{"compound": "trigonal LuO3Y", "space_group": "No. 156", "system": "biaxially strained by -2% in the (11-20) plane", "method": "HSE06@PBE", "computed band gap [eV]": 6.1}
{"compound": "tetragonal GaP2Sb", "space_group": "No. 115", "method": "r²SCAN+D3(BJ)", "computed band gap [eV]": 0.0}